Computed values

Calculations on Te (space group #221) with MS-PBEl yield a density of states N(E) averaged over approximately EF ± 0.2 eV of 0.548 states/eV per atom, an average Fermi velocity of 16.16 10⁵ m/s, an unscreened plasma energy averaged over polarisation directions of 11.01 eV and a (ρλ)_avg over directions of 6.560 10⁻¹⁶ Ω m².

With r2SCAN+D3(BJ)+SOC, we obtain for Se2 V1 (space group #194) (using the VS₂ cell parameters) a density of states N(E) averaged over approximately EF ± 0.2 eV of 0.190 states/eV per atom, a maximum spin magnetic moment on a single atom of 0.955 μB and a maximum absolute m_orb over all atomic sites of 0.004 μB.

With PBEsol, we obtain for NbWAl (space group Imma) a density of states N(E) averaged over approximately EF ± 0.2 eV of 0.645 states/eV per atom, a Hill shear modulus of 87.99 GPa, an E_VRH of 230.7 GPa, a VRH Poisson's ratio of 0.311, a longitudinal wave velocity of the polycrystalline aggregate of 5.573 km/s and a shear sound speed (polycrystalline) of 2.919 km/s.

Calculations on Bi3 Ga1 Hf2 (space group #115) (under biaxial strain of -4.5% in the (001) plane) with r2SCAN+SOC yield a density of states N(E) averaged over approximately EF ± 0.2 eV of 0.271 states/eV per atom, an energy difference ΔE with respect to the unstrained lattice of 63.02 meV/atom and an average of the two in-plane principal stresses (tension taken as positive) of -10.08 GPa.

Calculations on AuAg3 (space group I4/mmm) with r2SCAN yield a density of states N(E) averaged over approximately EF ± 0.2 eV of 0.254 states/eV per atom and an average Fermi velocity of 13.28 10⁵ m/s.

With mBEEF, we obtain for Cu2 La1 Ni1 (space group #166) (using the SrNiCu₂ cell parameters) a density of states N(E) averaged over approximately EF ± 0.2 eV of 0.858 states/eV per atom and an average Fermi velocity of 2.609 10⁵ m/s.

Calculations on HfCo3 (space group Pm-3m) with PBEsol yield a density of states N(E) averaged over approximately EF ± 0.2 eV of 1.262 states/eV per atom, an average Fermi velocity of 2.350 10⁵ m/s, a near-EF spin polarization of -66.37 %, a Hill shear modulus of 80.90 GPa, an E_VRH of 213.9 GPa and an elastic constant C11 of 263.6 GPa.

Calculations on Bi1 Mg4 (space group #164) with optB86b-vdW (remark: doubtful) yield a density of states N(E) averaged over approximately EF ± 0.2 eV of 0.469 states/eV per atom.

With optB88-vdW, we obtain for LaAg3Ga (space group I4mm) a density of states N(E) averaged over approximately EF ± 0.2 eV of 0.712 states/eV per atom.

With vdW-DF2, we obtain for Mo1 W5 (space group #123) (using the Nb₅Mo cell parameters) a density of states N(E) averaged over approximately EF ± 0.2 eV of 0.583 states/eV per atom.

Calculations on Ca1 Ge1 N1 (space group #129) ([001] axis strained uniaxially by +3%) with HSE06 yield a density of states N(E) averaged over approximately EF ± 0.2 eV of 0.147 states/eV per atom, an energy difference ΔE with respect to the unstrained lattice of 10.64 meV/atom and a tension-positive uniaxial stress of 6.833 GPa.

Calculations on S3 Se1 Te2 V3 (space group #8) with LDA yield a density of states N(E) averaged over approximately EF ± 0.2 eV of 1.044 states/eV per atom and a maximum spin magnetic moment on a single atom of 0.000 μB.

With PBEsol, we obtain for Cu1 Hf1 Sc1 (space group #107) (using the HfTiCu cell parameters) a density of states N(E) averaged over approximately EF ± 0.2 eV of 1.266 states/eV per atom, an average Fermi velocity of 2.247 10⁵ m/s, an unscreened plasma energy averaged over polarisation directions of 3.629 eV, a basal-plane Drude plasma energy ħω_p of 4.132 eV, a Drude plasma energy ħω_p along the c axis of 2.318 eV and a (ρλ)_avg over directions of 10.58 10⁻¹⁶ Ω m².

With MVS, we obtain for Nb1 W1 (space group #227) ([001] axis strained uniaxially by -3%) a density of states N(E) averaged over approximately EF ± 0.2 eV of 0.645 states/eV per atom and an average Fermi velocity of 7.125 10⁵ m/s.

With PBEsol, we obtain for Ga1 In3 Se6 (space group #146) a density of states N(E) averaged over approximately EF ± 0.2 eV of 0.136 states/eV per atom.

With PBEsol, we obtain for Fe5 Hf1 (space group #65) a density of states N(E) averaged over approximately EF ± 0.2 eV of 0.601 states/eV per atom, a near-EF spin polarization of -4.64 %, a Hill shear modulus of 74.42 GPa, an E_VRH of 197.9 GPa, a maximum spin magnetic moment on a single atom of 2.270 μB and a VRH Poisson's ratio of 0.330.

Calculations on Ir2NiGa (space group P4/mmm) with PBEsol yield a density of states N(E) averaged over approximately EF ± 0.2 eV of 0.787 states/eV per atom, an average Fermi velocity of 3.358 10⁵ m/s, a Hill shear modulus of 93.26 GPa, an E_VRH of 251.6 GPa, an elastic constant C11 of 472.6 GPa and an elastic constant C12 of 112.6 GPa.

With vdW-DF-C09, we obtain for Mo2 O6 Ti1 V1 (space group #146) (under biaxial strain of +2.4% in the (0001) plane) (remark: doubtful) a density of states N(E) averaged over approximately EF ± 0.2 eV of 0.554 states/eV per atom, a near-EF spin polarization of -39.10 % and a maximum spin magnetic moment on a single atom of 1.453 μB.

Calculations on Mg1 Pt2 Sr1 Ta1 (space group #119) with LDA yield a density of states N(E) averaged over approximately EF ± 0.2 eV of 1.016 states/eV per atom.

Calculations on Al1 Fe3 Ni2 (space group #156) with r2SCAN yield a density of states N(E) averaged over approximately EF ± 0.2 eV of 0.896 states/eV per atom, a near-EF spin polarization of -63.62 % and a maximum spin magnetic moment on a single atom of 2.970 μB.

With OFR2, we obtain for Se2 Ti1 (space group #186) (under biaxial strain of +0.8% in the (0001) plane) a density of states N(E) averaged over approximately EF ± 0.2 eV of 0.290 states/eV per atom.

Calculations on Cu2 Ge4 Nb1 V1 (space group #99) with r2SCAN yield a density of states N(E) averaged over approximately EF ± 0.2 eV of 0.269 states/eV per atom.

Calculations on Cu2 In1 Zr1 (space group #225) (at 2 GPa) with PBEsol yield a density of states N(E) averaged over approximately EF ± 0.2 eV of 0.325 states/eV per atom, an average Fermi velocity of 6.955 10⁵ m/s, a Hill shear modulus of 58.78 GPa, an E_VRH of 155.0 GPa, an elastic constant C11 of 188.9 GPa and an elastic constant C12 of 119.0 GPa.

Calculations on As1 Ba1 Ru1 (space group #129) (under biaxial strain of -1% in the (001) plane) with HSE06 yield a density of states N(E) averaged over approximately EF ± 0.2 eV of 0.478 states/eV per atom, an energy difference ΔE with respect to the unstrained lattice of 2.414 meV/atom and an average of the two in-plane principal stresses (tension taken as positive) of -1.396 GPa.